Simulation summary

When BiPtSb (space group P2_13) is calculated with DFT-LDA (remark: doubtful: it includes the strain energy of another functional's geometry), the formation energy is -0.28 eV/atom.
We ran SOGGA on WSi3O8 (space group Immm) and found that its formation energy is -2.38 eV/atom.
We ran PET-OMat-S (machine-learned potential) on InAl5P2Sb4 (space group Cm) and found that its formation energy is -0.21 eV/atom.
When BiO4Ta (space group P-1) is calculated with r2SCAN+rVV10, the formation energy is -2.47 eV/atom.
When AlAuNb (space group P-6m2) is calculated with DFT-LDA (remark: doubtful: it includes the strain energy of another functional's geometry), the formation energy is -0.29 eV/atom.
When BaCaGa6GeSi (space group Amm2) is calculated with PET-OMat-S (machine-learned potential), the formation energy is -0.32 eV/atom.
When InMg2O6Sb (space group R3) is calculated with GGA-PBEsol, the formation energy is -2.07 eV/atom.
We ran r2SCAN-L on O4PbZr (space group I4_1/a) (remark: doubtful: it includes the strain energy of another functional's geometry) and found that its formation energy is -2.28 eV/atom.
We ran SCAN+rVV10 on V-phase AlSc2Si2 and found that its formation energy is -0.75 eV/atom.
We ran rev-vdW-DF2 on a free-standing 2D crystal of Bi2GeSe4 (space group R3m) (thickness 1 layer) and found that its formation energy is -0.27 eV/atom.
We ran GAM on Hf3Mn2S8 (space group C2/m) and found that its formation energy is -1.00 eV/atom.
When Ta3Nb3B8 (space group P-1) is calculated with rev-vdW-DF2 (remark: doubtful: it includes the strain energy of another functional's geometry), the formation energy is -0.78 eV/atom.
We ran HSE on Nb16CuPt (space group Cmmm) (remark: doubtful: it includes the strain energy of another functional's geometry) and found that its formation energy is -0.06 eV/atom.
When In3Ga2As3Sb2 (space group Imm2) is calculated with r2SCAN+D3(BJ) (remark: doubtful: it includes the strain energy of another functional's geometry), the formation energy is -0.27 eV/atom.
We ran GGA-PBEsol on Ge5Si (space group C2/m) and found that its formation energy is 0.01 eV/atom.
When CoPS (space group P2_1/c) is calculated with SevenNet-l3i5 (machine-learned potential), the formation energy is -0.59 eV/atom.
We ran r²SCAN on Co4CuSc5 (space group P4/mmm) and found that its formation energy is -0.26 eV/atom.
When Nb2SnTi (space group F-43m) is calculated with vdW-DF3-opt2 (remark: doubtful: it includes the strain energy of another functional's geometry), the formation energy is -0.16 eV/atom.
We ran HSE on Nb2Ru (space group I4/mmm) (remark: doubtful: it includes the strain energy of another functional's geometry) and found that its formation energy is -0.31 eV/atom.
We ran r2SCAN+D3(BJ)-ATM on Mg2NbPd3 (space group P4/mmm) and found that its formation energy is -0.56 eV/atom.
We ran HSE on AlH4Li (space group I4_1/a) and found that its formation energy is -0.17 eV/atom. Experiment gives AlH4Li (P21/c) a formation enthalpy of -116.3 kJ/mol, or -0.2009 eV/atom (298.15 K).
When ZnSbTe2Cl (space group C2/m) is calculated with r2SCAN+SOC (remark: doubtful: it includes the strain energy of another functional's geometry), the formation energy is -0.44 eV/atom.
When Mg2ScPd (space group F-43m) is calculated with HSE (remark: doubtful: it includes the strain energy of another functional's geometry), the formation energy is -0.46 eV/atom.
We ran GGA-PBEsol on CaMg11Pd (space group C2/m) and found that its formation energy is -0.13 eV/atom.
When Nb4Ta4Ti (space group Fmmm) is calculated with r2SCAN+D3(BJ), the formation energy is 0.02 eV/atom.
When Au4MgTi (space group Cmmm) is calculated with WC (remark: doubtful: it includes the strain energy of another functional's geometry), the formation energy is -0.51 eV/atom.
We ran HSE on Co4Hf5Pd (space group P4/mmm) (remark: doubtful: it includes the strain energy of another functional's geometry) and found that its formation energy is -0.58 eV/atom.
When Hf6InPbZn4 (space group I4/mmm) is calculated with HSE, the formation energy is -0.11 eV/atom.
When AlSc2Zn (space group P4/mmm) is calculated with mBEEF (remark: doubtful: it includes the strain energy of another functional's geometry), the formation energy is -0.45 eV/atom.
We ran DFT-LDA on CoGe2Ti (space group P4/nmm) (remark: doubtful: it includes the strain energy of another functional's geometry) and found that its formation energy is -0.52 eV/atom.
When Ag5Mg4Zn (space group P4/mmm) is calculated with GGA-PBEsol, the formation energy is -0.22 eV/atom.
We ran rev-vdW-DF2 on a sheet of MgCdI4 (space group P2/m) (1 layer) and found that its formation energy is -1.06 eV/atom.